Simulation summary

* SiC [Pmm2], N substituting for C (next to 4 C), under +2.4% of biaxial strain in the (010) plane, 1 in 16: SevenNet-0 (machine-learned potential) substitution energy E_sub 1.20 eV
* cinnabar-type CdTe [#152], arsenic-for-tellurium substitution, sublattice concentration 1/12: PET-OMat-S+D3(BJ) (machine-learned potential) substitution energy E_sub 1.01 eV
* orthorhombic PdS₂ [#61], chlorine-for-sulfur substitution, sublattice concentration 1/16: SevenNet-l3i5 (machine-learned potential) (remark: doubtful: it includes the strain energy of another functional's geometry) substitution energy E_sub 0.37 eV
* titanium tin selenide TiSnSe₄ [#10], bismuth-for-selenium substitution (next to 1 Sn and 2 Ti), sublattice concentration 1/16: LDA substitution energy E_sub 0.53 eV
* SbI3Cl8 [P-1], Se substituting for Cl (site 2 of 4), 1 in 24: r2SCAN+D3(BJ) substitution energy E_sub 1.40 eV
* niobium tungsten telluride NbWTe₄ [#187], antimony-for-niobium substitution, sublattice concentration 1/4: r2SCAN+rVV10 (remark: doubtful: it includes the strain energy of another functional's geometry) substitution energy E_sub 2.81 eV
* InBP2 [R3m], Ge substituting for P (4-fold site), 1 in 14: vdW-DF (remark: doubtful: it includes the strain energy of another functional's geometry) substitution energy E_sub 1.61 eV
* hafnium tungsten aluminum carbide Hf₃WAl₂C₂ [#156], boron-for-carbon substitution (next to 3 Hf and 3 W), sublattice concentration 1/8: r2SCAN+rVV10 (remark: doubtful: it includes the strain energy of another functional's geometry) substitution energy E_sub 0.23 eV
* SiGe [#156], tin-for-germanium substitution (site 2 of 6), sublattice concentration 1/18: LDA substitution energy E_sub 0.44 eV
* LiZnN [F-43m], Hg substituting for Li, 1 in 16: PBEsol substitution energy E_sub 5.21 eV
* CoAl [R-3m], Fe substituting for Co, 1 in 16: MACE-MPA-0 (machine-learned potential) substitution energy E_sub 0.23 eV
* CoNi3Si8 [Pm-3m], Zn substituting for Ni, 1 in 6: PBEsol substitution energy E_sub 3.21 eV
* indium aluminum nitride InAlN₂ [#26], germanium-for-indium substitution, at a (001) biaxial strain of +0.8% (ordered structure's axes), site fraction 1/8: PBE substitution energy E_sub 0.68 eV
* bismuth antimonide Bi₅Sb₃ [#160], lead-for-antimony substitution, sublattice concentration 1/12: revTPSS (remark: doubtful: it includes the strain energy of another functional's geometry) substitution energy E_sub 0.52 eV
* CaIn₂ intermetallic [#194], lanthanum-for-calcium substitution, sublattice concentration 1/12: PBE substitution energy E_sub -0.15 eV
* Si [#2], substitutional tin (site 2 of 4), sublattice concentration 1/32: MACE-MPA-0 (machine-learned potential) substitution energy E_sub 0.34 eV
* tungsten vanadium sulfide WVS₄ [#187], iron-for-tungsten substitution, sublattice concentration 1/4: PBE+D3(BJ) substitution energy E_sub 2.55 eV
* yttrium gallium aluminum nitride Y₂GaAlN₄ [#10], lead-for-gallium substitution, sublattice concentration 1/4: PBEsol (remark: doubtful) substitution energy E_sub 3.37 eV
* Sc3Al2N5 [C2/m], C substituting for N (next to 4 Al and 2 Sc), 1 in 15: SevenNet-l3i5 (machine-learned potential) substitution energy E_sub 3.40 eV
* gallium arsenide GaAs [#119], tellurium-for-arsenic substitution, -3% biaxial strain in the (001) plane, 1/16 doping: PBEsol (remark: doubtful) substitution energy E_sub 1.09 eV
* HgCd₇Se₆Te₂ [#38], chlorine-for-selenium substitution (site 4 of 4), sublattice concentration 1/12: PBE (remark: doubtful: it includes the strain energy of another functional's geometry) substitution energy E_sub 0.12 eV
* AlGa₃N₃P [#156], sulfur-for-nitrogen substitution (next to 1 Al and 3 Ga), sublattice concentration 1/12: PBEsol substitution energy E_sub 1.82 eV
* hafnium tungsten nitride HfWN₂ [#187], oxygen-for-nitrogen substitution, sublattice concentration 1/18: WC (remark: doubtful: it includes the strain energy of another functional's geometry) substitution energy E_sub -0.12 eV
* magnesium zinc telluride MgZnTe₂ [#160], lithium-for-zinc substitution, sublattice concentration 1/7: MACE-MPA-0+D3(BJ) (machine-learned potential) substitution energy E_sub -0.69 eV